First-principles data

- Sr3Ag2Zn (P2/m): HSE12 density of states within about 0.4 eV of the Fermi level 0.658 states/eV per atom
- Mg2NbIn (P4/mmm): DFT-HSE06 bulk modulus 85 GPa
- TaRuAs (F-43m): DFT (LDA) hole mass (harmonic mean over directions) 0.609 m_e
- HgF2 (Pnma), +1% uniaxial strain along [100]: DFT-HSE06 longest distance from F to its first shell of neighbours 2.488 Å, mean transverse strain -0.679 %